hydroxylated α-cristobalite SiO2(101) (single silanols, 4.9 OH/nm²), reaction O-InMe2* + MeNH2 → O-InMe(NHMe)* + CH4 (co-reactant's ligand exchange; following O-H* + InMe3 → O-InMe2* + CH4; the grafted In is bonded to one O and one OH of the surface), in-plane supercell area of 1.63 nm² by RPBE//r2SCAN+rVV10 (remark: not checked against measurements; includes a rearrangement of the surface) → adsorption energy prior to reaction (negative values indicate binding) -0.61 eV
W(OH)Br4···H2O precursor complex on the gas-phase protolysis pathway to W(OH)2Br3 + HBr, multiplicity = 2 by ωB97X-D3(BJ) → d(H–Br) for the bond formed by the reaction 2.70 Å, Mayer bond index of the H-Br bond that the reaction creates 0.00